Simulation summary

We ran optB86b-vdW on a 5-layer stack of BN in Ab Bc Ab Bc Cb stacking (stacking order: bottom → top, anions: uppercase) (remark: not checked against measurements; this method probably binds layers somewhat too strongly) and found that its interlayer binding energy (per interface) is 25.49 meV/Å².

When antiparallel bilayer HfS2 sliding from AbC AcB to AbC BaC stacking (stacking order: bottom → top, anions: uppercase) is calculated with rev-vdW-DF2 (remark: not checked against measurements; this method probably binds layers somewhat too strongly), the interlayer binding energy is 17.81 meV/Å², the sliding barrier is 11.74 meV per unit cell and the sliding barrier per area is 1.036 meV/Å².

We ran LDA on a sliding vdW heterobilayer (top layer MgCl2, bottom layer ZrS2, 0° twist, initial stacking AbC AbC, final stacking AbC BcA) (stacking order: bottom → top, anions: uppercase, in-plane lattices: strained to match) (remark: not checked against measurements; the LDA lacks long-range dispersion) and found that its interlayer binding energy (in AbC AbC stacking) is 8.55 meV/Å².

When a SnSSe (S-Sn-Se from the bottom) on HfSe2 bilayer sliding from AbC AcB to AbC BaC stacking (stacking order: bottom → top, anions: uppercase, in-plane lattices: strained to match) is calculated with LDA (remark: not checked against measurements; rough, as the gap is nearly or fully closed; the LDA lacks long-range dispersion), the interlayer binding energy (in AbC AcB stacking) is 11.97 meV/Å².

We ran optB86b-vdW on an AbA-BcB-CaC-AcA stacked WS2 homostructure of 4 layers (stacking order: bottom → top, anions: uppercase) (remark: not checked against measurements; this method probably binds layers somewhat too strongly) and found that its interlayer binding energy (per interface) is 25.16 meV/Å².

We ran optB86b-vdW on an antiparallel bilayer of GaSe-type InS sliding from AbbA BaaB to AbbA CbbC stacking (stacking order: bottom → top, anions: uppercase) (remark: not checked against measurements; this method probably binds layers somewhat too strongly) and found that its interlayer binding energy (in AbbA CbbC stacking) is 19.08 meV/Å², its sliding barrier (out of AbbA CbbC stacking) is 20.38 meV per unit cell, its sliding barrier per area (out of AbbA CbbC stacking) is 1.573 meV/Å² and its sliding barrier (out of AbbA BaaB stacking) is 17.90 meV per unit cell.

We ran LDA on 6-layer WSe2 in the AbA CaC AbA BcB AbA BcB stacking sequence (stacking order: bottom → top, anions: uppercase) (remark: not checked against measurements; the LDA lacks long-range dispersion) and found that its interlayer binding energy (per interface) is 12.43 meV/Å².

We ran optB86b-vdW on a bilayer of GaSe-type GaInSe2 (Se-In-Ga-Se from the bottom) on SnSe2 sliding from AbC AbbA to AbC BccB stacking (sites lettered from the bottom, anions in capitals, strained to a common lattice) (remark: not checked against measurements; sensitive to the choice of valence shells) and found that its interlayer binding energy (in AbC AbbA stacking) is 19.99 meV/Å², its sliding barrier (out of AbC AbbA stacking) is 21.91 meV per unit cell, its sliding barrier per area (out of AbC AbbA stacking) is 1.697 meV/Å², its sliding barrier (out of AbC BccB stacking) is 14.39 meV per unit cell and its peak interlayer shear stress (out of AbC AbbA stacking) is 363 MPa.

We ran LDA on a bilayer of MoSSe (Se-Mo-S from the bottom) on MoSSe (S-Mo-Se from the bottom) sliding from AbA BcB to AbA CaC stacking (εxx = εyy = +2%, atomic planes listed from the bottom, A/B/C for anions and a/b/c for cations) (remark: not checked against measurements; the LDA lacks long-range dispersion) and found that its interlayer binding energy is 12.78 meV/Å².

When an antiparallel bilayer of GaSe-type InTe sliding from AbbA BaaB to AbbA CbbC stacking (stacking order: bottom → top, anions: uppercase) is calculated with LDA (remark: not checked against measurements; the LDA lacks long-range dispersion), the interlayer binding energy (in AbbA CbbC stacking) is 11.26 meV/Å².

We ran optB86b-vdW on a stack of α-In2Se3-type In2S3 (fourfold side down), α-In2Se3-type In2S3 (fourfold side down) and α-In2Se3-type In2S3 (fourfold side up) (bottom to top) in AbBcA BcCaB CbAaC stacking (stacking order: bottom → top, anions: uppercase) (remark: not checked against measurements; rough, as the gap is nearly or fully closed; this method probably binds layers somewhat too strongly) and found that its interlayer binding energy (per interface) is 19.86 meV/Å².

When monolayer MoSe2 on a polar monolayer of α-In2Se3-type Ga2Se3 (2×2 on √3×√3 cells, rotated by 30°, the polar layer strained to fit, the polar layer's dipole away from MoSe2, which lies on its sixfold side) is calculated with rev-vdW-DF2 (remark: not checked against measurements; sensitive to the choice of valence shells), the interlayer binding energy is 16.68 meV/Å² and the interlayer spacing between the facing atomic planes is 3.390 Å.

We ran r2SCAN+rVV10 on a bilayer of ZrSSe (S-Zr-Se from the bottom) on SnSe2 sliding from AbC AbC to AbC BcA stacking (sites lettered from the bottom, anions in capitals, strained to a common lattice) (remark: not checked against measurements) and found that its interlayer binding energy (in AbC AbC stacking) is 16.30 meV/Å², its sliding barrier (out of AbC AbC stacking) is 20.85 meV per unit cell, its sliding barrier per area (out of AbC AbC stacking) is 1.691 meV/Å², its sliding barrier (out of AbC BcA stacking) is 6.70 meV per unit cell and its peak interlayer shear stress (out of AbC AbC stacking) is 334 MPa.

When AbbA–BccB–CbbC–BaaB-stacked 4L GaSe (stacking order: bottom → top, anions: uppercase) is calculated with optB86b-vdW (remark: not checked against measurements; sensitive to the choice of valence shells), the interlayer binding energy (per interface) is 18.68 meV/Å².

We ran rev-vdW-DF2 on a bilayer of WSiGeN4 (N-Ge-N-W-N-Si-N from the bottom) on WSiGeN4 (N-Si-N-W-N-Ge-N from the bottom) sliding from AbBcBbA BaAcAaB to AbBcBbA CbBaBbC stacking (stacking order: bottom → top, anions: uppercase) (remark: not checked against measurements; this method probably binds layers somewhat too strongly) and found that its interlayer binding energy (in AbBcBbA BaAcAaB stacking) is 23.33 meV/Å², its sliding barrier (out of AbBcBbA BaAcAaB stacking) is 32.64 meV per unit cell, its sliding barrier per area (out of AbBcBbA BaAcAaB stacking) is 4.306 meV/Å² and its sliding barrier (out of AbBcBbA CbBaBbC stacking) is 1.55 meV per unit cell.

We ran rev-vdW-DF2 on parallel bilayer WGe2N4 sliding AbBcBbA BcCaCcB → AbBcBbA CaAbAaC (sites lettered from the bottom, anions in capitals) (stacking order: bottom → top, anions: uppercase) (remark: not checked against measurements; this method probably binds layers somewhat too strongly) and found that its interlayer binding energy is 21.66 meV/Å², its sliding barrier is 14.29 meV per unit cell and its sliding barrier per area is 1.818 meV/Å².